First-principles data

Calculations on a sheet of CdBr2 with HSE06@PBE yield a VBM depth below vacuum of 8.1 eV. Calculations on a freestanding sheet of BiSb₅Te₉ with PBE+D3(BJ) yield a VBM depth below vacuum of 5.1 eV. With DFT (PBE), we obtain for a freestanding sheet of GeSe (ΔL/L_0 = +2% along the in-plane direction orthogonal to a shortest lattice vector, other dimensions clamped) a VBM depth below vacuum of 4.3 eV. Calculations on a freestanding sheet of ScGe₂SbS₅ with HSE06 hybrid DFT (remark: doubtful) yield a VBM depth below vacuum of 6.8 eV. Calculations on a freestanding sheet of SnO (in-plane strain: +0.5%, biaxial) with HSE06 hybrid DFT yield a VBM depth below vacuum of 6.0 eV. Calculations on a freestanding sheet of MoS₃ with DFT (PBEsol) yield a VBM depth below vacuum of 6.1 eV. With HSE03, we obtain for a freestanding sheet of SnSSe a VBM depth below vacuum of 6.5 eV. With LAK, we obtain for a freestanding sheet of WMoSe₄ (uniaxially strained in-plane by +1.2%, normal to a shortest lattice vector) a VBM depth below vacuum of 5.4 eV.